Computed values

Within transition-state theory on RPBE with r²SCAN+rVV10's prefactor, an isolated In adatom on Al(110) (remark: the same calculation in r2SCAN+rVV10 missed its lab check on barriers; the prefactor is assumed, and may be tenfold off) is found to have a rate per path of exchange with a surface atom (25 °C) of 1200 s⁻¹, a rate per path of exchange with a surface atom (100 °C) of 85000 s⁻¹, a rate per path of exchange with a surface atom (250 °C) of 1.1e+07 s⁻¹ and a rate per path of exchange with a surface atom (400 °C) of 1.6e+08 s⁻¹.

Ti substituting for Al at the coincidence interface of Al-terminated θ-CuAl2(001) with two sheets of graphene (one solute atom per 1.08 nm², matched at 3:20 surface cells, rotated by 15°, graphene strained by 3.5% and -0.4%) was studied in RPBE+D4 (remark: not checked against measurements; an idealized interface, with no sites tried inside the graphene; its dispersion energy is unsure; its electronic state is unsure), where its segregation energy from a substitutional site in bulk CuAl2 (negative if bound) (most stable site) equals 0.05 eV.

A Si dangling bond (backed by three Si, a centre of the Pb family) with added F near the interface of SiO2/Si(001) (model 2) (1.3 Å on the silicon side of interface no. 2) was studied in DFT (r2SCAN) (remark: one site in one model; the site was built around H, so may be tight; a lower structure may be missing; not checked against measurements), where its passivation reaction energy (negative if exothermic) exchanging atoms with F2 molecules (Fermi level at mid-gap of Si) equals -4.69 eV and its passivation reaction energy (negative if exothermic) from HF, releasing 1/2 H2 (Fermi level at mid-gap of Si) equals -1.88 eV.

Within r²SCAN+rVV10, the band of the rock of CH3 bonded to Si (mixed with the antisymmetric Si-C stretch of CH3 bonded to Si; the 2nd highest in wavenumber of 3 such; 2 modes per cell) at the reacting site before the step O-SiMe3* + AlMe3 → O-AlMe2* + SiMe4 (earlier: SiMe3(NMe2) binds at O-H and loses NMe2 as HNMe2) on α-cristobalite SiO2(101) with 4.9 single silanols per nm² (1.6 nm² cell) (remark: such values missed their lab check in r2SCAN+rVV10) is found to have a harmonic wavenumber of the band's lowest mode of 758 cm-1 and a harmonic wavenumber of the band's highest mode of 768 cm-1.

Ir_Zn in zinc oxide (ground-state structure at each charge state q) was studied in DD-r²SCAN (remark: not checked against measurements), where its relaxation volume (charge +2, Fermi level at the valence band top) equals 10.9 Å³, its relaxation volume (charge +2, Fermi level at the conduction band bottom) equals 15.9 Å³, its slope of the formation energy with tensile biaxial strain in the (001) plane (charge +2, Fermi level at the valence band top) equals -196 meV/%, its slope of the formation energy with tensile strain under uniaxial stress along [100] (charge +2, Fermi level at the valence band top, minimum over orientations) equals -75 meV/% and its slope of the formation energy with tensile strain under uniaxial stress along [100] (charge +2, Fermi level at the valence band top, maximum over orientations) equals -11 meV/%.

an extra H atom in amorphous Cu60Zr40 (mean over cells, at the most stable site) was studied in DFT (r2SCAN) (remark: a learned potential made the glass), where its distance from H to the nearest host atom equals 2.05 Å and its coordination number of H equals 4.

Within LAK on r²SCAN geometries, an O atom (bonded to 2 In and 1 Ga; to 3 In and 1 Ga without the defect; 3.33 Å from the defect) at an O vacancy with one H 4.1 Å away (charge -1; as H on metal; the missing O was bonded to 3 In and 1 Ga; the metals nearest to the vacant site are In at 1.6 Å, In at 1.7 Å, In at 2.5 Å, In at 3.3 Å and In at 3.4 Å) in amorphous In-Ga-Zn oxide (In:Ga:Zn = 4:1:1) (remark: such values missed their lab check; a learned potential made the glass; it may ionize in a larger cell; metals trap two of the electrons, and in HSE06 such forms are almost never as stable as charge +1) is found to have a quadrupole coupling C_Q of ¹⁷O of -2.78 MHz.

Within rev-vdW-DF2, the band of the C-H stretch of CH3 bonded to N (the 6th highest in wavenumber of 6 such; one mode per cell) at the reacting site after the step Hf(NMe2)4 → Hf(NMe2)3* + NMe2* on AlN(10-10), clean surface (lateral cell size 0.9 nm²) (remark: the product may have lower forms) is found to have a harmonic wavenumber of 2470 cm-1.